DFT results

Within PBEsol, tetragonal Ag2AuSbTe4 (I-42m) is found to have a formation energy of 0.03 eV atom⁻¹.

Ru3CoCu6Al2 (Cm) was studied in HSE06 (remark: doubtful: it includes the strain energy of another functional's geometry), where its formation energy equals -0.08 eV atom⁻¹.